First-principles data

DFT (r2SCAN) gives the 13 O atoms (those within 4 Å of the defect) at an O vacancy (charge 0; the missing O was bonded to 1 In and 2 Ga; nearest metals Ga at 1.6 Å, Ga at 1.7 Å, In at 2.2 Å, In at 3.3 Å and Ga at 3.5 Å) in amorphous indium-gallium oxide (1:2 In:Ga) (remark: not checked against measurements; a learned potential made the glass) an initial-state contribution to the mean oxygen 1s binding-energy shift from the same atoms in the absence of the defect of -0.02 eV.